DFT results

Compound, System, Method, Remark, Result
2×1-reconstructed Si(100) surface with each dimer atom capped by a single hydrogen atom, "reaction Si-H* + Zr(NMe2)4 → Si-NMe2* + ZrH(NMe2)3 (ligand's swap with surface hydrogen), simulation cell of area 1.18 nm²", transition-state theory on rev-vdW-DF2//r2SCAN+rVV10, not checked against measurements; the products lie above the transition state, "log10 of the rate constant of crossing the barrier in s⁻¹ (from the adsorbed state, 100 °C) 3.6; log10 of the rate constant of crossing the barrier in s⁻¹ (from the adsorbed state, 200 °C) 5.4; log10 of the rate constant of crossing the barrier in s⁻¹ (from the adsorbed state, 300 °C) 6.6; log10 of the rate constant of crossing the barrier in s⁻¹ (from the adsorbed state, 400 °C) 7.5"
α-cristobalite SiO₂(101) with 4.9 ≡Si-OH per nm² (one OH per surface Si bearing it), "etch step (*NH)2(*O)SiF + HF(g) + NH3(g) → (*NH)(*O)SiF2···*NH2 + NH3(g) (HF adding across the Si-N back bond, with NH3 as the proton's relay; NH in place of two of the site's O neighbours), cell area 1.63 nm²", transition-state theory on r2SCAN+rVV10, this method missed its lab check on barriers; a higher saddle may lie on the way; the products lie above the transition state; the saddle covers only a later part of the step, "log10 of the rate constant of crossing the barrier in s⁻¹ (from the adsorbed state, 25 °C) 2.5; log10 of the rate constant of crossing the barrier in s⁻¹ (from the adsorbed state, 250 °C) 6.9; log10 of the rate constant of crossing the barrier in s⁻¹ (from the adsorbed state, 600 °C) 9.2"
"Ge(100)-(2×1) with one SH and one H on each dimer, all SH on the same side of the dimer row", "etch step (*Ge)2(*GeH)Ge(SH) + HF(g) + HF(g) → (*Ge)2GeF(SH) + *GeH2 + HF(g) (HF breaking the Ge-Ge dimer bond, with a second HF as the proton's relay), site Ge starting with bonds to S at 2.26 Å and to Ge at 2.45, 2.46, 2.50 Å, 1.28 nm² cell", transition-state theory on rev-vdW-DF2//r2SCAN+rVV10, r2SCAN+rVV10 missed its lab check on barriers; the relay never takes the proton, "log10 of the rate constant of crossing the barrier in s⁻¹ (from the adsorbed state, 25 °C) -10.5; log10 of the rate constant of crossing the barrier in s⁻¹ (from the adsorbed state, 250 °C) -0.3; log10 of the rate constant of crossing the barrier in s⁻¹ (from the adsorbed state, 600 °C) 5.2"
β-Si₃N₄(0001) terminated with 6.0 NH₂ and 6.0 NH groups per nm², "reaction N-Ti(NMe2)3* + N2H4 → N-Ti(NMe2)2(NHNH2)* + HNMe2 (co-reactant's ligand exchange; following N-H* + Ti(NMe2)4 → N-Ti(NMe2)3* + HNMe2; the grafted Ti is bonded to one NH of the surface), simulation cell of area 1.50 nm²", transition-state theory on rev-vdW-DF2//r2SCAN+rVV10, r2SCAN+rVV10 missed its lab check on barriers, "log10 of the rate constant of crossing the barrier in s⁻¹ (from the adsorbed state, 300 °C) 6.2; log10 of the rate constant of crossing the barrier in s⁻¹ (from the adsorbed state, 400 °C) 7.3"
adsorbate-free amorphous Al₂O₃, "etch step *AlF + HF(g) → *AlF-F + H (on 1 O) (HF splitting its H-F bond; once the site has reacted with 1 HF), at a site with one Al that starts bonded to F at 1.66, O at 1.71, O at 1.79 and O at 1.83 Å, 1.11 nm² cell", transition-state theory on r2SCAN+rVV10, not checked against measurements; one patch of a glass that a learned potential made, "log10 of the rate constant of crossing the barrier in s⁻¹ (from the adsorbed state, 25 °C) 7.7; log10 of the rate constant of crossing the barrier in s⁻¹ (from the adsorbed state, 250 °C) 9.9; log10 of the rate constant of crossing the barrier in s⁻¹ (from the adsorbed state, 600 °C) 11.1"